DFT results

A (100) thin film of CaZnAl (approximately 9 Å thick, indexed in the ordered unit cell, with Mg on the outermost Al sites) was studied in GGA-PBEsol (remark: doubtful), where its DOS within ~0.2 eV of E_F equals 0.698 states/eV per atom.
The (100) surface of ZrNbNO3 (P21) (14.9 Å film) was studied in OFR2, where its ionization potential (IP) equals 6.73 eV.